First-principles data

crystal	symmetry	functional	result
η-InCu2	P63/mmc, No. 194	vdW-DF-C09	calculated band gap E_g 0.0 eV
MnPd2PtNi4	P4/mmm	PBEsol+SOC	average DOS within approximately ±0.2 eV of the Fermi level 1.441 states/eV per atom; maximum atom-resolved spin moment 3.469 μ_B; magnitude of the largest atomic orbital magnetic moment 0.085 μ_B